crystal & case & functional & remark & result \\
\hline
glassy InGaZnO4 & O atom (bonded to 1 In and 2 Ga; 3.19 Å from the defect) at an O vacancy holding one H (charge +1; as H on metal; the missing O was bonded to 3 In and 1 Zn; nearest metals Zn at 1.9 Å, In at 2.0 Å, In at 2.4 Å, In at 2.4 Å and Ga at 3.5 Å) & LAK on r2SCAN geometries & such values missed their lab check; a learned potential made the glass & C_Q (e²qQ/h) of ¹⁷O 5.12 MHz \\
glassy In2O3 & O atom (bonded to 3 In at 2.07 to 2.13 Å) (the higher in coupling of 2 such), undefected host, quenched structure no. 2 & r²SCAN & such values missed their lab check; a learned potential made the glass & C_Q (e²qQ/h) of ¹⁷O 5.75 MHz; η (EFG) 0.25 \\